At the DFT (LDA) level, a 5-layer stack of BN in Ab Bc Ca Ac Cb stacking (sites lettered from the bottom, anions in capitals) (remark: not checked against measurements; the LDA lacks long-range dispersion) shows an interlayer binding energy (per interface) of 10.22 meV/Å².
According to rev-vdW-DF2, an R-type H-MoTe$_2$ homobilayer undergoing interlayer translation from AbA BcB to AbA CaC registry (at -4% biaxial strain, sites lettered from the bottom, anions in capitals) (remark: not checked against measurements; sensitive to the choice of valence shells) has an interlayer binding energy of 23.26 meV/Å², a sliding barrier of 17.98 meV per unit cell, a sliding barrier per area of 1.815 meV/Å² and a peak interlayer shear stress of 470 MPa.
At the DFT (LDA) level, a 5-layer stack of WS2 in AbA BcB CbC AcA CbC stacking (sites lettered from the bottom, anions in capitals) (remark: not checked against measurements; the LDA lacks long-range dispersion) shows an interlayer binding energy (per interface) of 12.24 meV/Å².
According to rev-vdW-DF2, an antiparallel bilayer of MoSe2 on WSe2 sliding from AbA BaB to AbA CbC stacking (sites lettered from the bottom, anions in capitals, strained to a common lattice) (remark: not checked against measurements; sensitive to the choice of valence shells) has an interlayer binding energy (in AbA BaB stacking) of 22.89 meV/Å², a sliding barrier (out of AbA BaB stacking) of 28.93 meV per unit cell, a sliding barrier per area (out of AbA BaB stacking) of 3.075 meV/Å², a sliding barrier (out of AbA CbC stacking) of 3.98 meV per unit cell and a peak interlayer shear stress (out of AbA BaB stacking) of 634 MPa.
According to r²SCAN+rVV10, 1L-PtS$_2$ on polar 1L-CuInP$_2$S$_6$ (√3×√3 on 1×1 cells, rotated by 30°, the polar layer strained to fit, the polar layer's dipole towards PtS2, which lies on its side with the Cu) (remark: not checked against measurements) has an interlayer binding energy of 19.14 meV/Å², an interlayer spacing between the facing atomic planes of 3.010 Å, an electrostatic potential step (vacuum above minus below) of 0.421 V and an electron transfer from the polar layer to PtS2 of 5.52 ×10¹² cm⁻².
At the r²SCAN+rVV10 level, a 5-layer stack of MoS2 in AbA CaC BcB AbA BaB stacking (sites lettered from the bottom, anions in capitals) (remark: not checked against measurements) shows an interlayer binding energy (per interface) of 22.19 meV/Å², an electrostatic potential step (vacuum above minus below) of 168.0 mV and an out-of-plane 2D polarization (positive upward) of 1.488 pC/m.
At the r²SCAN+rVV10 level, a 5-layer stack of InSe in AbbA CaaC AbbA CaaC AbbA stacking (sites lettered from the bottom, anions in capitals) (remark: not checked against measurements) shows an interlayer binding energy (per interface) of 14.89 meV/Å², an electrostatic potential step (vacuum above minus below) of 0.0 mV and an out-of-plane 2D polarization (positive upward) of 0.000 pC/m.
According to r²SCAN+rVV10, MoSe$_2$ with 4 layers in the bottom-to-top sequence AbA, CaC, AcA, CbC (sites lettered from the bottom, anions in capitals) (remark: not checked against measurements) has an interlayer binding energy (per interface) of 21.84 meV/Å², an electrostatic potential step (vacuum above minus below) of 0.0 mV and an out-of-plane 2D polarization (positive upward) of 0.000 pC/m.
At the rev-vdW-DF2 level, a parallel bilayer of ZrSe2 sliding from AbC AbC to AbC BcA stacking (sites lettered from the bottom, anions in capitals) (remark: not checked against measurements; sensitive to the choice of valence shells) shows an interlayer binding energy (in AbC AbC stacking) of 20.78 meV/Å², a sliding barrier (out of AbC AbC stacking) of 41.58 meV per unit cell, a sliding barrier per area (out of AbC AbC stacking) of 3.381 meV/Å², a sliding barrier (out of AbC BcA stacking) of 1.81 meV per unit cell and a peak interlayer shear stress (out of AbC AbC stacking) of 575 MPa.
At the r²SCAN+rVV10 level, a 5-layer-thick WSe$_2$ film stacked AbA-BaB-AcA-BaB-AbA (sites lettered from the bottom, anions in capitals) (remark: not checked against measurements) shows an interlayer binding energy (per interface) of 22.20 meV/Å², an electrostatic potential step (vacuum above minus below) of 0.0 mV and an out-of-plane 2D polarization (positive upward) of 0.000 pC/m.
At the r²SCAN+rVV10 level, the 2D heterojunction of monolayer BN and polar α-In$_2$Se$_3$-structured monolayer In$_2$Te$_3$ (√3×√3 on 1×1 cells, rotated by 30°, the polar layer strained to fit, the polar layer's dipole away from BN, which lies on its sixfold side) (remark: not checked against measurements) shows an interlayer binding energy of 13.68 meV/Å², an interlayer spacing between the facing atomic planes of 3.620 Å, an electrostatic potential step (vacuum above minus below) of -0.816 V and an electron transfer from the polar layer to BN of -6.50 ×10¹² cm⁻².
At the DFT (LDA) level, antiparallel bilayer SnSe$_2$ sliding from AbC AcB to AbC BaC stacking (at -2% biaxial strain, sites lettered from the bottom, anions in capitals) (remark: not checked against measurements; the LDA lacks long-range dispersion) shows an interlayer binding energy of 13.03 meV/Å².
At the DFT (LDA) level, a bilayer of H-MoSTe (S-Mo-Te from the bottom) on WSe2 sliding from AbA BcB to AbA CaC stacking (sites lettered from the bottom, anions in capitals, strained to a common lattice) (remark: not checked against measurements; the LDA lacks long-range dispersion) shows an interlayer binding energy (in AbA BcB stacking) of 14.61 meV/Å².
According to r²SCAN+rVV10, a 3-layer stack of WSi2N4 in AbBcBbA BcCaCcB AbBcBbA stacking (sites lettered from the bottom, anions in capitals) (remark: not checked against measurements) has an interlayer binding energy (per interface) of 27.52 meV/Å², an electrostatic potential step (vacuum above minus below) of 0.0 mV and an out-of-plane 2D polarization (positive upward) of 0.000 pC/m.
According to optB86b-vdW, a stack of α-In2Se3 (fourfold side down), α-In2Se3 (fourfold side down) and α-In2Se3 (fourfold side up) (bottom to top) in AbBcA CbBaC AcBbA stacking (sites lettered from the bottom, anions in capitals) (remark: not checked against measurements; rough, as the gap is nearly or fully closed) has an interlayer binding energy (per interface) of 19.71 meV/Å², an electrostatic potential step (vacuum above minus below) of -698.7 mV and an out-of-plane 2D polarization (positive upward) of -6.186 pC/m.
According to optB86b-vdW, the 2D heterojunction of monolayer GaS and polar α-In$_2$Se$_3$-structured monolayer Ga$_2$S$_3$ (1×1 on 1×1 cells, the polar layer strained to fit, the polar layer's dipole towards GaS, which lies on its fourfold side) (remark: not checked against measurements) has an interlayer binding energy of 19.37 meV/Å², an interlayer spacing between the facing atomic planes of 3.120 Å and an electrostatic potential step (vacuum above minus below) of 1.433 V.
According to DFT (LDA), an antiparallel bilayer of HfS2 on GaS sliding from AbbA BaC to AbbA CbA stacking (sites lettered from the bottom, anions in capitals, strained to a common lattice) (remark: not checked against measurements; the LDA lacks long-range dispersion) has an interlayer binding energy (in AbbA CbA stacking) of 10.93 meV/Å².
At the optB86b-vdW level, a bilayer of GaSe-type In2SSe (S-In-In-Se from the bottom) on InSe sliding from AbbA BccB to AbbA CaaC stacking (sites lettered from the bottom, anions in capitals, strained to a common lattice) (remark: not checked against measurements; sensitive to the choice of valence shells) shows an interlayer binding energy (in AbbA BccB stacking) of 18.91 meV/Å², a sliding barrier (out of AbbA BccB stacking) of 21.94 meV per unit cell, a sliding barrier per area (out of AbbA BccB stacking) of 1.597 meV/Å², a sliding barrier (out of AbbA CaaC stacking) of 20.01 meV per unit cell and a peak interlayer shear stress (out of AbbA BccB stacking) of 348 MPa.
At the DFT (LDA) level, a 3-layer stack of GaS in AbbA BaaB AbbA stacking (sites lettered from the bottom, anions in capitals) (remark: not checked against measurements; the LDA lacks long-range dispersion) shows an interlayer binding energy (per interface) of 8.46 meV/Å².
According to optB86b-vdW, monolayer PtSe2 on a polar monolayer of α-In2Se3-type Ga2Se3 (1×1 on 1×1 cells, the polar layer strained to fit, the polar layer's dipole towards PtSe2, which lies on its fourfold side) (remark: not checked against measurements) has an interlayer binding energy of 20.93 meV/Å², an interlayer spacing between the facing atomic planes of 3.030 Å and an electrostatic potential step (vacuum above minus below) of 0.910 V.
According to optB86b-vdW, an antiparallel vdW heterojunction of 1L HfSe$_2$ on 1L ZrSe$_2$ during interlayer slip from AbC-AcB to AbC-BaC (sites lettered from the bottom, anions in capitals, strained to a common lattice) (remark: not checked against measurements; sensitive to the choice of valence shells) has an interlayer binding energy (in AbC AcB stacking) of 21.44 meV/Å², a sliding barrier (out of AbC AcB stacking) of 14.40 meV per unit cell, a sliding barrier per area (out of AbC AcB stacking) of 1.186 meV/Å², a sliding barrier (out of AbC BaC stacking) of 11.69 meV per unit cell and a peak interlayer shear stress (out of AbC AcB stacking) of 268 MPa.
According to rev-vdW-DF2, a bilayer of WSSe (S-W-Se from the bottom) on MoSSe (S-Mo-Se from the bottom) sliding from AbA BaB to AbA CbC stacking (sites lettered from the bottom, anions in capitals, strained to a common lattice) (remark: not checked against measurements; sensitive to the choice of valence shells) has an interlayer binding energy (in AbA BaB stacking) of 22.73 meV/Å², a sliding barrier (out of AbA BaB stacking) of 25.43 meV per unit cell, a sliding barrier per area (out of AbA BaB stacking) of 2.813 meV/Å², a sliding barrier (out of AbA CbC stacking) of 4.53 meV per unit cell and a peak interlayer shear stress (out of AbA BaB stacking) of 604 MPa.
According to DFT (LDA), a parallel bilayer of GaSe-type AlTe on InSe sliding from AbbA BccB to AbbA CaaC stacking (sites lettered from the bottom, anions in capitals, strained to a common lattice) (remark: not checked against measurements; the LDA lacks long-range dispersion) has an interlayer binding energy (in AbbA BccB stacking) of 10.11 meV/Å².
At the optB86b-vdW level, an antiparallel bilayer of CdBr2 on InSe sliding from AbbA BaC to AbbA CbA stacking (sites lettered from the bottom, anions in capitals, strained to a common lattice) (remark: not checked against measurements; sensitive to the choice of valence shells) shows an interlayer binding energy (in AbbA CbA stacking) of 16.94 meV/Å², a sliding barrier (out of AbbA CbA stacking) of 17.79 meV per unit cell, a sliding barrier per area (out of AbbA CbA stacking) of 1.282 meV/Å², a sliding barrier (out of AbbA BaC stacking) of 14.75 meV per unit cell and a peak interlayer shear stress (out of AbbA CbA stacking) of 276 MPa.
According to rev-vdW-DF2, a parallel bilayer of H-WTe2 on H-MoTe2 sliding from AbA BcB to AbA CaC stacking (sites lettered from the bottom, anions in capitals, strained to a common lattice) (remark: not checked against measurements; sensitive to the choice of valence shells) has an interlayer binding energy (in AbA CaC stacking) of 22.64 meV/Å², a sliding barrier (out of AbA CaC stacking) of 23.23 meV per unit cell, a sliding barrier per area (out of AbA CaC stacking) of 2.157 meV/Å², a sliding barrier (out of AbA BcB stacking) of 20.74 meV per unit cell and a peak interlayer shear stress (out of AbA CaC stacking) of 530 MPa.
According to rev-vdW-DF2, a stack of α-In2Se3-type In2S3 (fourfold side up), α-In2Se3-type In2S3 (fourfold side up) and α-In2Se3-type In2S3 (fourfold side down) (bottom to top) in AcBbA BaCcB CaAbC stacking (sites lettered from the bottom, anions in capitals) (remark: not checked against measurements; rough, as the gap is nearly or fully closed) has an interlayer binding energy (per interface) of 16.03 meV/Å², an electrostatic potential step (vacuum above minus below) of 1013.9 mV and an out-of-plane 2D polarization (positive upward) of 8.977 pC/m.
According to optB86b-vdW, 1L-WS$_2$ on polar 1L-CuInP$_2$Se$_6$ (2×2 on 1×1 cells, the polar layer strained to fit, the polar layer's dipole towards WS2, which lies on its side with the Cu) (remark: not checked against measurements) has an interlayer binding energy of 21.65 meV/Å², an interlayer spacing between the facing atomic planes of 3.300 Å and an electrostatic potential step (vacuum above minus below) of 0.277 V.
According to DFT (LDA), a bilayer of α-In2Se3-type Ga2Se3 (fourfold side up) on α-In2Se3-type Ga2Se3 (fourfold side down) sliding from AbBcA BcAaB to AbBcA CaBbC stacking (sites lettered from the bottom, anions in capitals) (remark: not checked against measurements; the LDA lacks long-range dispersion) has an interlayer binding energy (in AbBcA BcAaB stacking) of 11.30 meV/Å².
According to DFT (LDA), an antiparallel bilayer of HfS2 sliding from AbC AcB to AbC BaC stacking (sites lettered from the bottom, anions in capitals) (remark: not checked against measurements; the LDA lacks long-range dispersion) has an interlayer binding energy of 10.54 meV/Å².
At the optB86b-vdW level, 1L-BN on polar 1L-CuInP$_2$Se$_6$ (√7×√7 on 1×1 cells, rotated by 19°, the polar layer strained to fit, the polar layer's dipole away from BN, which lies on its side without the Cu) (remark: not checked against measurements) shows an interlayer binding energy of 18.24 meV/Å², an interlayer spacing between the facing atomic planes of 3.440 Å and an electrostatic potential step (vacuum above minus below) of -0.142 V.
At the rev-vdW-DF2 level, a bilayer of WSSe (S-W-Se from the bottom) on MoSe2 sliding from AbA BaB to AbA CbC stacking (sites lettered from the bottom, anions in capitals, strained to a common lattice) (remark: not checked against measurements; sensitive to the choice of valence shells) shows an interlayer binding energy (in AbA BaB stacking) of 22.58 meV/Å², a sliding barrier (out of AbA BaB stacking) of 23.92 meV per unit cell, a sliding barrier per area (out of AbA BaB stacking) of 2.597 meV/Å², a sliding barrier (out of AbA CbC stacking) of 6.18 meV per unit cell and a peak interlayer shear stress (out of AbA BaB stacking) of 570 MPa.
According to DFT (LDA), a stack of WS2, MoS2 and WS2 (bottom to top) in AbA BcB CbC stacking (sites lettered from the bottom, anions in capitals, strained to a common lattice) (remark: not checked against measurements; the LDA lacks long-range dispersion) has an interlayer binding energy (per interface) of 12.73 meV/Å².